CCSD(T)//PBE0-D3(BJ) predicts that the gas-phase reaction Rh(Me-amd)(CO)2 → Rh(CO)2 + Me-amd (Me-amd: N,N'-dimethylacetamidinato) (remark: not checked against measurements; the program warned about an electronic state) has a bond dissociation enthalpy (BDE) at 298 K of 414.1 kJ mol⁻¹.
ωB97M(2)//PBE0-D3(BJ) gives the gas-phase reaction HfCp(NEtMe)3 → HfCp(NEtMe)2 + NEtMe (remark: not checked against measurements) a bond dissociation enthalpy (BDE) at 298 K of 383.7 kJ mol⁻¹.
CCSD(T)//PBE0-D3(BJ) predicts that the gas-phase reaction SiH3(OiPr) → SiH2(OiPr) + H has a bond dissociation enthalpy (BDE) at 298 K of 386.4 kJ mol⁻¹.
CCSD(T)//PBE0-D3(BJ) gives the gas-phase reaction GeH3(NEt2) → GeH2(NEt2) + H a bond dissociation enthalpy (BDE) at 298 K of 335.5 kJ mol⁻¹.
ωB97M-V//PBE0-D3(BJ) predicts that the gas-phase reaction SiI(OMe)3 → SiI(OMe)2 + OMe (remark: not checked against measurements) has a bond dissociation enthalpy (BDE) at 298 K of 496.4 kJ mol⁻¹, a reaction Gibbs energy, ΔrG, at T = 298 K and p = 1 bar of 440 kJ mol⁻¹, a reaction Gibbs energy, ΔrG, at T = 500 K and p = 1 bar of 401 kJ mol⁻¹ and a reaction Gibbs energy, ΔrG, at T = 700 K and p = 1 bar of 363 kJ mol⁻¹.
ωB97M-V//PBE0-D3(BJ) predicts that the gas-phase reaction Ti(nPr)(OMe)3 → Ti(OMe)3 + nPr has a bond dissociation enthalpy (BDE) at 298 K of 214.5 kJ mol⁻¹, a reaction Gibbs energy, ΔrG, at T = 298 K and p = 1 bar of 149 kJ mol⁻¹, a reaction Gibbs energy, ΔrG, at T = 500 K and p = 1 bar of 102 kJ mol⁻¹ and a reaction Gibbs energy, ΔrG, at T = 700 K and p = 1 bar of 56 kJ mol⁻¹.
ωB97M(2)//PBE0-D3(BJ) predicts that the gas-phase reaction Mo(OMe)6 → Mo(OMe)5 + OMe (remark: not checked against measurements) has a bond dissociation enthalpy (BDE) at 298 K of 239.1 kJ mol⁻¹.
ωB97M(2)//PBE0-D3(BJ) gives the gas-phase reaction TiCl3(hmds) → TiCl3 + hmds (hmds: bis(trimethylsilyl)amido) (remark: not checked against measurements) a bond dissociation enthalpy (BDE) at 298 K of 380.3 kJ mol⁻¹.
CCSD(T)//PBE0-D3(BJ) predicts that the gas-phase reaction SbHCl2 → SbCl2 + H has a bond dissociation enthalpy (BDE) at 298 K of 258.8 kJ mol⁻¹.
ωB97M-V//PBE0-D3(BJ) predicts that the gas-phase reaction Mo(PF3)4 → Mo(PF3)3 + PF3 (remark: this method missed its lab check) has a bond dissociation enthalpy (BDE) at 298 K of 139.0 kJ mol⁻¹, a reaction Gibbs energy, ΔrG, at T = 298 K and p = 1 bar of 89 kJ mol⁻¹, a reaction Gibbs energy, ΔrG, at T = 500 K and p = 1 bar of 53 kJ mol⁻¹ and a reaction Gibbs energy, ΔrG, at T = 700 K and p = 1 bar of 17 kJ mol⁻¹.
ωB97M-V//PBE0-D3(BJ) gives the gas-phase reaction SnCl3(OH) → SnCl3 + OH (remark: not checked against measurements) a bond dissociation enthalpy (BDE) at 298 K of 353.8 kJ mol⁻¹, a reaction Gibbs energy, ΔrG, at T = 298 K and p = 1 bar of 313 kJ mol⁻¹, a reaction Gibbs energy, ΔrG, at T = 500 K and p = 1 bar of 284 kJ mol⁻¹ and a reaction Gibbs energy, ΔrG, at T = 700 K and p = 1 bar of 256 kJ mol⁻¹.
ωB97M(2)//PBE0-D3(BJ) gives the gas-phase reaction W(CO)5(PMe3) → W(CO)5 + PMe3 (remark: this method missed its lab check) a bond dissociation enthalpy (BDE) at 298 K of 231.8 kJ mol⁻¹.
ωB97M(2)//PBE0-D3(BJ) predicts that the gas-phase reaction La(NH2)3 → La(NH2)2 + NH2 (remark: not checked against measurements) has a bond dissociation enthalpy (BDE) at 298 K of 386.0 kJ mol⁻¹.
CCSD(T)//PBE0-D3(BJ) predicts that the gas-phase reaction PbMe2 → PbMe + Me (remark: spin-orbit coupling is treated only roughly) has a bond dissociation enthalpy (BDE) at 298 K of 179.1 kJ mol⁻¹.
PBE0-D3(BJ) predicts that the gas-phase reaction As(SiH3)Cl2 → AsCl2 + SiH3 has a bond dissociation enthalpy (BDE) at 298 K of 231.4 kJ mol⁻¹ and a reaction entropy ΔSr (298 K, 1 bar) of 157 J/(mol K).
r2SCAN-D4//PBE0-D3(BJ) gives the gas-phase reaction Si(OMe)3(StBu) → Si(OMe)3 + StBu (remark: not checked against measurements) a bond dissociation enthalpy (BDE) at 298 K of 373.9 kJ mol⁻¹.
PBE0-D3(BJ) predicts that the gas-phase reaction TeCl(NiPr2) → TeCl + NiPr2 (remark: not checked against measurements; spin-orbit coupling is treated only roughly) has a bond dissociation enthalpy (BDE) at 298 K of 189.7 kJ mol⁻¹ and a reaction entropy ΔSr (298 K, 1 bar) of 176 J/(mol K).
r2SCAN-D4//PBE0-D3(BJ) predicts that the gas-phase reaction RhCp(C2Me2)(CO) → RhCp(C2Me2) + CO (C2Me2: 2-butyne) (remark: not checked against measurements) has a bond dissociation enthalpy (BDE) at 298 K of 149.0 kJ mol⁻¹.
PBE0-D3(BJ) predicts that the gas-phase reaction WF5(NiPr2) → WF5 + NiPr2 (remark: not checked against measurements) has a bond dissociation enthalpy (BDE) at 298 K of 284.1 kJ mol⁻¹ and a reaction entropy ΔSr (298 K, 1 bar) of 222 J/(mol K).
r2SCAN-D4//PBE0-D3(BJ) gives the gas-phase reaction TiF4(NCMe) → TiF4 + MeCN (NCMe: acetonitrile) (remark: not checked against measurements) a bond dissociation enthalpy (BDE) at 298 K of 49.2 kJ mol⁻¹.
ωB97M-V//PBE0-D3(BJ) gives the gas-phase reaction GeMe3(tBu) → GeMe3 + tBu a bond dissociation enthalpy (BDE) at 298 K of 300.3 kJ mol⁻¹, a reaction Gibbs energy, ΔrG, at T = 298 K and p = 1 bar of 239 kJ mol⁻¹, a reaction Gibbs energy, ΔrG, at T = 500 K and p = 1 bar of 197 kJ mol⁻¹ and a reaction Gibbs energy, ΔrG, at T = 700 K and p = 1 bar of 156 kJ mol⁻¹.
CCSD(T)//PBE0-D3(BJ) gives the gas-phase reaction Pd(MeCp)(allyl) → Pd(allyl) + MeCp (remark: not checked against measurements) a bond dissociation enthalpy (BDE) at 298 K of 341.0 kJ mol⁻¹.
CCSD(T)//PBE0-D3(BJ) gives the gas-phase reaction WF6(OH2) → WF6 + H2O (remark: a ligand is only loosely held) a bond dissociation enthalpy (BDE) at 298 K of 3.1 kJ mol⁻¹.
ωB97M(2)//PBE0-D3(BJ) gives the gas-phase reaction NbHCl4 → NbCl4 + H (remark: not checked against measurements) a bond dissociation enthalpy (BDE) at 298 K of 189.0 kJ mol⁻¹.